Simulation summary

V₂Tl₄O₇ (space group P-3m1, #164) by r2SCAN+rVV10 -> magnetization M 0.0 μB/atom
MnAgCl₃ (space group R-3, #148) by r2SCAN+U -> magnetization M 0.0 μB/atom
CsFeS₂O₈ (space group P-3, #147) by r2SCANh -> magnetization M 0.0 μB/atom
rhombohedral Bi₂Te₃ by rev-vdW-DF2 -> magnetization M 0.0 μB/atom
CoCeB₄ (space group Cmmm, #65) by DFT (PBE) -> magnetization M 0.0 μB/atom
KAlS₂O₈ (space group P-3, #147) by hybrid DFT (HSE06) -> magnetization M 0.0 μB/atom
Au₂Ni₃Hf (space group Cmc2₁, #36) by DFT (r2SCAN) -> magnetization M 0.0 μB/atom
Ti3V2Sb3 (space group P63/mcm) by DFT (PBEsol) -> magnetization M 0.0 μB/atom
VO₂(M1) (space group P2₁/c, #14) by hybrid DFT (HSE06) -> magnetization M 0.3 μB/atom
RuSc₂Si₂ (space group C2/m, #12) by DFT (r2SCAN) -> magnetization M 0.0 μB/atom
SnFe₂MnS₆ (space group P-3m1, #164) by DFT (r2SCAN) -> magnetization M 0.0 μB/atom
MnCuLiSe₂ (space group Fdd2, #43) by DFT (r2SCAN) -> magnetization M 0.0 μB/atom
CoBiO₄ (space group Imma, #74) by r2SCAN+U -> magnetization M 0.0 μB/atom
TaAlYb₂O₆ (space group Fm-3m, #225) by DFT (r2SCAN) -> magnetization M 0.0 μB/atom
Nb3SBr7 (space group P3m1) by r2SCAN+rVV10 -> magnetization M 0.0 μB/atom
CrLiSi₂O₆ pyroxene (space group C2/c, #15) by DFT (PBE) -> magnetization M 0.0 μB/atom
TbFe₃B₄O₁₂ (space group R32, #155) by r2SCAN+U (remark: 4f moments left out) -> magnetization M 0.0 μB/atom
AgLuF₄ (space group P3, #143) by hybrid DFT (HSE06) -> magnetization M 0.0 μB/atom
Co₄NaS₄ (space group I4/m, #87) by DFT (r2SCAN) -> magnetization M 0.0 μB/atom
Cu(NO3)2 (space group P21/c) by r2SCAN+rVV10 -> magnetization M 0.0 μB/atom
TaHfC (space group R-3m, #166) by rev-vdW-DF2 -> magnetization M 0.0 μB/atom
Cu₂SrO₄ (space group I4₁/a, #88) by DFT (PBE) -> magnetization M 0.0 μB/atom
PdPtAg2 (space group R-3m) by DFT (r2SCAN) -> magnetization M 0.0 μB/atom
Bi₂S₃ (space group P2₁/m, #11) by DFT (r2SCAN) -> magnetization M 0.0 μB/atom